First-principles data

[hybrid DFT (HSE06)] zincblende GeSi, Pt_{Ge} (remark: unreliable, as a larger cell changes the relaxation energy greatly): average phonon energy for hole capture in charge state -1 = 34 meV